DFT results

crystal	system	method	shortest Cu-Cu bond length in the cluster [Å]	shortest distance to a surface H atom [Å]	Bader net charge on the supported cluster (positive = electron-deficient) [e]	total Hirshfeld spin moment of the cluster [Bohr magnetons]	E_adh, frozen free-cluster reference (positive = bound) [eV]
a 2-atom Cu cluster on Si(111), with one H on each top Si atom	lowest flat-lying form	r2SCAN+rVV10	2.23	1.62	-0.04	0.0	1.89